r2SCAN+D3(BJ) run on MgTl2S4 [R-3m] (remark: without LO-TO splitting) finished: maximum zone-center phonon frequency (no LO-TO splitting) = 368 cm⁻¹
DFT-HSE06 run on orthorhombic SrAu2GeSn [Imm2, #44] (remark: without LO-TO splitting) finished: maximum zone-center phonon frequency (no LO-TO splitting) = 215 cm⁻¹
DFT-r2SCAN run on cubic TiS2 [Fd-3m], -2.25% biaxial strain in the (110) plane, other dimensions held (remark: without LO-TO splitting) finished: maximum zone-center phonon frequency (no LO-TO splitting) = 397 cm⁻¹
DFT-r2SCAN run on HfSn2SiO8 [I-4m2] (remark: without LO-TO splitting) finished: maximum zone-center phonon frequency (no LO-TO splitting) = 946 cm⁻¹
DFT-PBEsol run on tetragonal AlBaSr2 [P4mm, #99], constrained to the Sr2CaAl lattice (remark: without LO-TO splitting) finished: maximum zone-center phonon frequency (no LO-TO splitting) = 200 cm⁻¹
DFT-r2SCAN run on tetragonal TaGeAs [I4mm, #107] (remark: without LO-TO splitting) finished: maximum zone-center phonon frequency (no LO-TO splitting) = 237 cm⁻¹
DFT-PBEsol run on hexagonal ZrHfCS [P63mc, #186] (remark: without LO-TO splitting) finished: maximum zone-center phonon frequency (no LO-TO splitting) = 602 cm⁻¹
DFT-r2SCAN run on MgHg2Zn5S8 [P3m1] (remark: without LO-TO splitting) finished: maximum zone-center phonon frequency (no LO-TO splitting) = 403 cm⁻¹
DFT-r2SCAN run on tetragonal Ca2STe [P4/mmm, #123] (remark: without LO-TO splitting) finished: maximum zone-center phonon frequency (no LO-TO splitting) = 239 cm⁻¹
PET-OMat-S+D3(BJ) (machine-learned potential) run on Ga3Al2PAs4 [R3m] (remark: without LO-TO splitting) finished: maximum zone-center phonon frequency (no LO-TO splitting) = 381 cm⁻¹
DFT-PBEsol run on NiAl5 [C2/m] (remark: without LO-TO splitting) finished: maximum zone-center phonon frequency (no LO-TO splitting) = 393 cm⁻¹
DFT-HSE06 run on tetragonal SiGe7 [P-4m2, #115], -1% [110] uniaxial strain (remark: without LO-TO splitting) finished: maximum zone-center phonon frequency (no LO-TO splitting) = 406 cm⁻¹